First-principles data

Ca4PdAg2 (R-3m) by r2SCAN meta-GGA → color coordinate L* 85, a* coordinate in CIELAB color space -5, CIE b* 11, colour coordinate C* (CIELAB) 12